Task: estimate the r²SCAN result for the neutral Se vacancy (V_{Se}) (site 2 of 2) in Cd₂SSe in P1̄ (36-atom supercell, referenced to the pure elements).
Answer: formation energy 2.33 eV

Task: estimate the PET-OMat-S (machine-learned potential) result for a neutral Co-on-Si antisite (Co_{Si}) in YCo₂Si₂ in I4/mmm (25-atom supercell, referenced to the pure elements).
Answer: formation energy 2.22 eV

Task: estimate the PBEsol result for a neutral Se vacancy (site 3 of 4) in Cd3HgSe4 in Pm (32-atom cell, from the pure elements).
Answer: formation energy 1.84 eV

Task: estimate the OFR2 result for the neutral As vacancy (V_{As}) in BaTiAs₂O₈ in P3̄ (36-atom supercell, referenced to the pure elements) (remark: doubtful: it includes the strain energy of another functional's geometry).
Answer: formation energy 6.71 eV